First-principles data

[a collision-limit estimate on CCSD(T)//PBE0-D3(BJ) with Lindemann falloff] gas-phase reaction HfBr3 → HfBr2 + Br (remark: not checked against measurements): log10 of an upper bound on the rate constant in s⁻¹ (300 °C, in 100 Pa of N2) = -24.5
[a collision-limit estimate on CCSD(T)//PBE0-D3(BJ) with Lindemann falloff] gas-phase reaction Al(EtCp)Cl2 → Al(cyclo[C(CH2)CHCHCHCH])Cl2 + CH3 (remark: not checked against measurements): log10 of an upper bound on the rate constant in s⁻¹ (300 °C, in 100 Pa of N2) = -11.3
[a collision-limit estimate on r2SCAN-D4//PBE0-D3(BJ) with Lindemann falloff] gas-phase reaction SiBr2I2 → SiBrI2 + Br (remark: not checked against measurements): log10 of an upper bound on the rate constant in s⁻¹ (300 °C, in 100 Pa of N2) = -14.5
[a collision-limit estimate on PBE0-D3(BJ) with Lindemann falloff] gas-phase reaction Hdmpd → dmpd + H, Hdmpd: 2,4-dimethyl-1,3-pentadiene, dmpd: 2,4-dimethylpentadienyl (remark: not checked against measurements): log10 of an upper bound on the rate constant in s⁻¹ (300 °C, in 100 Pa of N2) = -14.3
[transition-state theory on r2SCAN-D4//PBE0-D3(BJ) with Lindemann falloff] gas-phase reaction Rh(acac)3 → Rh(acac)2(CH3) + CH3C(O)CHCO, acac: acetylacetonate (remark: the same calculation in ωB97M-V missed its lab check on main-group rates; a bond opens before this saddle, over an unknown barrier): log10 of an upper bound on the rate constant in s⁻¹ (300 °C, in 100 Pa of N2) = -6.7
[a collision-limit estimate on CCSD(T)//PBE0-D3(BJ) with Lindemann falloff] gas-phase reaction MoO2F2 → MoOF2 + O (remark: not checked against measurements): log10 of an upper bound on the rate constant in s⁻¹ (300 °C, in 100 Pa of N2) = -38.5
[a collision-limit estimate on r2SCAN-D4//PBE0-D3(BJ) with Lindemann falloff] gas-phase reaction Al(N(CH3)2)F2 → Al(N(CH3)2)F + F (remark: not checked against measurements): log10 of an upper bound on the rate constant in s⁻¹ (300 °C, in 100 Pa of N2) = -40.7
[a collision-limit estimate on ωB97M-V//PBE0-D3(BJ) with Lindemann falloff] gas-phase reaction NbH3Cp2 → NbH3Cp + Cp (remark: not checked against measurements): log10 of an upper bound on the rate constant in s⁻¹ (300 °C, in 100 Pa of N2) = -19.8